{"formula": "TaLi2PO6", "sg": "R3", "case": "neutral oxygen vacancy (next to 1 P), supercell size: 40 atoms, reference: pure elements", "xc": "DFT (PBEsol)", "defect formation energy [eV]": 5.4}
{"formula": "ferruccite (NaBF4)", "sg": "Cmcm", "case": "(001)-oriented surface, film thickness 3.5 Å", "xc": "PBE+D3(BJ)", "ionization potential [eV]": 9.1}
{"formula": "Co-Al compound CoAl2", "sg": "P-3m1", "case": "(11-20)-oriented surface, film thickness 5.5 Å", "xc": "BLYP", "calculated band gap [eV]": 0.0}
{"formula": "SiP", "case": "neutral phosphorus vacancy (site 2 of 3) in a sheet, 36-atom cell, Si-rich growth conditions", "xc": "PBE+D3(BJ)", "remark": "doubtful: it includes the strain energy of another functional's geometry", "defect formation energy [eV]": 2.4}
{"formula": "ordered Cd0.5Zn0.5Te", "sg": "P3m1", "case": "bismuth substituting for cadmium, substituted fraction x = 1/9", "xc": "DFT (PBEsol)", "lattice constant a [Å]": 4.423, "lattice constant c [Å]": 7.439, "mean distance from the doped site to its 4 nearest neighbours [Å]": 3.015, "change in volume per atom [%]": 1.622}
{"formula": "alpha-NiS", "sg": "P63/mmc", "case": "(11-20) surface, 3.4 Å film", "xc": "DFT (PBE)", "density of states within about 0.4 eV of the Fermi level [states/eV per atom]": 1.095}
{"formula": "In2BrI", "sg": "Amm2", "xc": "optB88-vdW", "volume [Å³ per atom]": 37}
{"formula": "ordered Cd0.75Zn0.25Te", "sg": "P-43m", "xc": "Stillinger-Weber (force field)", "volume [Å³ per atom]": 33}
{"formula": "InGaAlAs3 (indium gallium aluminum arsenide)", "sg": "P3m1", "case": "(11-20)-oriented surface, film thickness 4.2 Å", "xc": "HSE06 hybrid DFT", "calculated smallest direct gap [eV]": 2.450}
{"formula": "Ga2TeSe", "sg": "P-3m1", "xc": "PET-OMAD-S+D3(BJ) (machine-learned potential)", "volume [Å³ per atom]": 25}
{"formula": "GaAl4As4Sb", "sg": "R3m", "xc": "PET-MAD-S 1.6 (machine-learned potential)", "lowest optical phonon at the zone centre (negative if imaginary) [cm⁻¹]": 43.48}
{"formula": "TaSiAs", "sg": "P4/nmm", "case": "(100)-oriented surface, film thickness 7.0 Å", "xc": "DFT-LDA", "work function [eV]": 4.8}